Q: What does HSE06 hybrid DFT give for Li4Pb2S5O (Cm)?
A: The calculated band gap is 1.27 eV.

Task: estimate the r2SCAN meta-GGA result for Al2Pd5Y (I4/mmm, no. 139) (under 10 GPa).
Answer: volume 14.8 Å³/atom

Task: estimate the HSE06 hybrid DFT result for wolframite-type indium niobate (+1.5% uniaxial strain parallel to [010]).
Answer: calculated smallest direct gap 4.894 eV and median energy of the optical transitions 8.822 eV

Q: What does DFT-LDA give for Al4Mo (I4/m, no. 87)?
A: The density of states within about 0.2 eV of the Fermi level is 0.511 states/eV per atom.

Task: estimate the BEEF-vdW result for C16H22Br6F2N2Sn (P-1, no. 2).
Answer: formation energy -0.34 eV/atom

Task: estimate the r2SCAN meta-GGA result for Ba3SrNb2O9 (P63/mmc) (+1% biaxial strain in the (0001) plane).
Answer: strain normal to the (0001) plane -0.836 %

Q: What does v2-sregTM give for Ni5Pt4 (C2/m, no. 12) (without spin polarization)?
A: The density of states within about 0.4 eV of the Fermi level is 1.848 states/eV per atom.

Q: What does DFT-LDA give for VNbTi2Si4 (Pmmm, no. 47) ((010) biaxial strain, ε = -4.5%)?
A: The density of states within about 0.2 eV of the Fermi level is 0.452 states/eV per atom.

Task: estimate the B3LYP result for C4H7BrClNS2 (Cc, no. 9) (under 1 GPa).
Answer: calculated smallest direct gap 3.929 eV

Q: What does RPA@r2SCAN give for zirconium dodecaboride (ZrB12) (Fm-3m, no. 225)?
A: The formation energy is -0.22 eV/atom.

Task: estimate the DFT (PBEsol) result for Sr2Ni3Ag4 (Fmmm).
Answer: density of states within about 0.2 eV of the Fermi level 0.487 states/eV per atom

Task: estimate the PET-OMAD-S (machine-learned potential) result for In3Al3P2As3Sb (Pmm2, no. 25).
Answer: formation energy -0.27 eV/atom

Q: What does r2SCAN meta-GGA give for Ga2In3P2Sb3 (C2, no. 5)?
A: The calculated band gap is 0.51 eV.

Q: What does rVV10 give for MoW2Se4Te2 (P3m1)?
A: The volume is 23.6 Å³/atom.

Q: What does DFT (PBEsol) give for Si2GeC3 (Cm, no. 8) (Cm-ordered, unlike-pair fraction 50%)?
A: The volume is 10.9 Å³/atom.

Task: estimate the DFT (PBEsol) result for FeRh2S4 (P-1) (+1% uniaxial strain along [001]).
Answer: magnetic moment 0.00 μB/atom